First-principles data

crystal & space group & functional & E$_f$ [eV/atom] \\
\hline
Zr$_3$B$_4$S & P$\bar{6}$m2, #187 & DFT (PBE) & -1.16 \\
Bi$_2$ThSe$_5$ & P$\bar{3}$m1, #164 & r2SCAN+rVV10 & -0.97 \\